Computed values

crystal & system & method & remark & nuclear quadrupole coupling constant C_Q of ¹⁷O [MHz] \\
\hline
low-density a-InGaZnO$_4$ (ρ = 4.75 g/cm³) & O atom (bonded to 1 In, 1 Ga and 1 Zn; to 2 In, 1 Ga and 1 Zn without the defect; 3.40 Å from the defect) at an O vacancy (charge +2; the missing O was bonded to 3 In; nearest metals In at 2.4 Å, In at 2.6 Å, In at 2.9 Å, Zn at 3.1 Å and In at 4.0 Å) & LAK on r²SCAN geometries & such values missed their lab check; a learned potential made the glass & -3.32 \\